β-phase Ga₂O₃ (C2/m) at a doping level of 3.2×10²¹ cm⁻³ (Nb substituting for 8.33% of the Ga atoms), ordered neutral dopants, site CN = 6 (O neighbors), undoped-host lattice (r2SCAN), site sym. m, w/o SOC by LAK on r2SCAN geometries (remark: not checked against measurements; dopant states pin the Fermi level, so the carrier count is an estimate) -> mean energy of the lowest majority-spin Nb d level in the conduction band (above the valence band edge) 4.02 eV, bottom of the lowest majority-spin Nb d level in the conduction band (above the valence band edge) 3.93 eV, top of the lowest majority-spin Nb d level in the conduction band (above the valence band edge) 4.08 eV, occupancy f of the lowest Nb-d level in the CB (majority spin) 90 %, share on Nb of the lowest majority-spin Nb d level in the conduction band 80 %